DFT results

| compound | symmetry | system | method | remark | electron affinity χ [eV] |
|---|---|---|---|---|---|
| CdI2 | - | ultrathin sheet | revTPSS | - | 3.85 |
| orthorhombic Si3C2Ge (110) surface | C222_1, #20 | 13.7 Å film | DFT-LDA | - | 4.32 |
| MoS2 | - | point defect Fe_Mo in a sheet, 25% Fe | GGA-PBE | - | 5.16 |
| ZrV2O6H2 | - | point defect Va_V^{×} in a sheet, 33-atom cell | GGA-PBE | doubtful | 5.70 |